SiO2 on the {0001} faces of 4H-SiC, Si atom (bonded to 4 C at 1.70 to 1.90 Å; bonded to the added C; 4.0 Å into the 4H-SiC from the interface at the C face (000-1) of 4H-SiC) at interstitial C (charge -2; 5.9 Å into the 4H-SiC from the interface at the C face (000-1) of 4H-SiC) in a stack / hybrid DFT (HSE06) (remark: one small model of the interface; includes a wider rearrangement of the stack; atoms move off their sites) / IAO partial charge on Si in the ground state 1.03 e
single W adatom on a WSe2 monolayer / transition-state theory on HSE06//r²SCAN+rVV10 with r²SCAN+rVV10's prefactor (remark: the same calculation in r2SCAN+rVV10 missed its lab check on barriers; the adatom is metastable, as it's lower once it enters or rearranges the surface) / per-path rate constant for hopping in the lowest-barrier direction at 25 °C 3.5e+10 s⁻¹ / per-path rate constant for hopping in the lowest-barrier direction at 100 °C 9.2e+10 s⁻¹
bare (100) face of TiN, reaction Ru(EtCp)2 → C14H17Ru* + H* (by C-H scission, on the surface's metal atoms; Ru(EtCp)2 = bis(ethylcyclopentadienyl)ruthenium) at a full inhibitor layer of butylamine (bound by BuNH2 → C4H10N* + ½ H2; 5.6 per nm²), surface cell area 1.78 nm² / optB88-vdW//r²SCAN+rVV10 (remark: not checked against measurements; a higher saddle may lie on the way; from a constrained structure, not a true saddle; its electronic state is in doubt; other bonds change too) / activation energy Ea referenced to the adsorbed state 2.99 eV
gaseous GeMe2(OMe), name: methoxodimethylgermanium / B2GP-PLYP-D3(BJ)//ωB97X-D3(BJ) (remark: not checked against measurements) / vertical ionization energy 7.38 eV / adiabatic ionization energy (AIE) 6.26 eV / electron affinity at the fixed neutral geometry 0.75 eV / EA_adiab 1.48 eV / E(neutral) − E(anion) at the anion's equilibrium geometry 2.02 eV
polar orthorhombic (Pca21) HfO2 with La on 6.25% of the cation sites, Si on 3.12% of the cation sites and compensating vacancies on 1.56% of the O sites, stress-free, one quasi-random Hf29La2SiO63 cell / DFT-LDA (remark: not checked against measurements; a more distorted form of the stress-free polar phase is lower) / cell parameter a 5.212 Å / unit-cell parameter b 5.019 Å / cell length c 5.042 Å
bixbyite yttrium oxide, Al atom occupying an Y lattice site next to a Si atom occupying an Y lattice site (Al_Y–Si_Y), charge -1, C1 symmetry, local vibrational mode: the highest of 5 found about its light atoms / DFT (r2SCAN) (remark: the structure may be metastable in r2SCAN) / fraction of the mode's kinetic energy on one O atom 1.73 Å from the defect Si atom 0.33 / fraction of the mode's kinetic energy on one O atom 1.79 Å from the defect Al atom 0.25 / fraction of the mode's kinetic energy localized on the defect's Si atom 0.13 / fraction of the mode's kinetic energy localized on the defect's Al atom 0.11 / fraction of the mode's kinetic energy on one O atom 1.82 Å from the defect Al atom 0.03 / fraction of the mode's kinetic energy on one O atom 1.80 Å from the defect Si atom 0.03
methyl-terminated amorphous SiO2 with residual OH (2.8 Si-CH3 and 1.4 OH per nm²), a model of SiOCH, reaction O-H* + AlMe3 → O-AlMe2* + CH4 (AlMe3 = trimethylaluminium), surface cell area 1.45 nm² / r²SCAN+rVV10 (remark: one patch of a glass that a learned potential made; the slab may have a lower form) / dTS(H–C) of the bond formed in the reaction 1.57 Å / dTS(Al–O) of the bond formed in the reaction 1.92 Å / dTS(O–H) of the bond cleaved in the reaction 1.12 Å / dTS(Al–C) of the bond cleaved in the reaction 2.10 Å / lower bound on ν_imag of the transition state 841 cm^-1 / zero-point energy correction to the transition-state energy relative to the separated reactants -0.02 eV
Sb substituting for Si at the Σ9 (221)[1-10] symmetric tilt grain boundary in fluorite CoSi2, Si substitutional site, 2.0 Å off the boundary plane, 1 solute/1.27 nm² / DFT (r2SCAN) (remark: not checked against measurements) / segregation energy relative to a substitutional site in bulk CoSi2 (negative = favorable segregation) -0.14 eV
rutile TiO2 with 2 La for Ti and 1 O vacancy in 8 formula units, lowest arrangement found, (110) film at +2% biaxial strain, space group P1 / DFT (PBEsol) (remark: not checked against measurements; the rutile cell is partly reconstructed; for one orientation of the dopants) / lowest zone-centre optical mode frequency (23-atom cell, LO–TO splitting neglected) 74 cm^-1 / highest zone-centre optical phonon frequency in the 23-atom cell without LO-TO splitting 834 cm^-1
gas-phase reaction Si(NMe2)3(NEtMe) → Si(NMe2)3 + NEtMe / a collision-limit estimate on PBE0-D3(BJ) (remark: not checked against measurements) / log10(k∞,max/s⁻¹) at 200 °C -21.4 / log10(k∞,max/s⁻¹) at 300 °C -14.0 / log10(k∞,max/s⁻¹) at 400 °C -8.8
the aqueous oxidation of the Ge-Ge bond of Ge(GeH3)3-GeH3 (a cluster model of germanium) by H2O2, 3 further explicit waters, etchant at 1 mol/L, one-step oxidation / ωB97M-V/C-PCM//B3LYP-D4 (remark: this method missed its lab check; the change with temperature is unreliable; B3LYP-D4 and ωB97M-V disagree, so the saddle may be misplaced; probably too high, as this functional overestimates saddles with a long O-O bond; ωB97M-V's barriers for Ge and SiGe are far above those from measured etch rates) / log10 of the reaction rate per bond in 1/s from the Eyring equation at 80 °C with 1 M etchant -15.7
unimolecular decomposition of ScF2(g) to ScF(g) and F(g) / r²SCAN-D4//ωB97X-D3(BJ) (remark: not checked against measurements) / ΔE_diss(0 K) 6.60 eV